[r2SCAN meta-GGA] coincidence interface of IrAl(110) with Ta-terminated WC-type TaN(0001), 9:16 surface unit cells, twist angle 5.9°, in-plane strain in TaN of -0.4% and -4.2% (remark: not checked against measurements; an idealized interface; the partner is strained, as a thick film wouldn't be): work of cleavage in IrAl, interfacial layer retained at the interface = 3.9 J m-2